compound & case & functional & remark & result \\
\hline
a-Al$_2$O$_3$ slab with 7.2 surface OH per nm² & trimethylindium adsorbed, simulation cell cross-section 1.11 nm² & r2SCAN+rVV10 & includes a surface proton's move; one patch of a glass that a learned potential made; the slab has a lower form & shortest distance from the molecule's In to the surface's O 2.29 Å; net Bader charge of the adsorbed molecule -0.04 e \\
Si$_{0.5}$Ge$_{0.5}$(100)-(2×1) with one H per dimer atom & etch step (*Si)2(*SiH)GeH + H(g) → (*Si)2GeH2 + *SiH• (H• breaking the Ge-Si dimer bond, from the Ge side), four-coordinate germanium site, initial bond distances 1.54 Å to hydrogen and 2.40, 2.41 and 2.44 Å to silicon, 1.22 nm² cell & r2SCAN+rVV10 & not checked against measurements; one random arrangement of the alloy & reaction energy (from the separated reactants to the product) -1.15 eV \\
amorphous-phase In$_2$O$_3$ & In atom (bonded to 5 O and 1 H; to 6 O without the defect; 1.96 Å from the defect) at an O vacancy holding two H (charge +2; as one H on metal and a hydroxyl; the missing O was bonded to 4 In; nearest metals In at 2.0 Å, In at 2.1 Å, In at 2.7 Å, In at 2.8 Å and In at 3.8 Å) & r2SCAN & not checked against measurements; a learned potential made the glass; without the cell's charged background, about 0.2 eV higher per unit of positive charge; with the core hole its sign may differ & initial-state In 1s binding-energy shift (relative to its element's mean in the defect-free film) 0.74 eV; initial-state In 1s binding-energy shift (relative to the same atom without the defect) 0.47 eV \\
CH$_2$CC on Si-terminated NbSi$_2$(10$\bar{1}$2) & - & RPBE//rev-vdW-DF2 & the same calculation in rev-vdW-DF2 missed its lab check & formation energy (against CH4(g) and H2(g)) 4.40 eV \\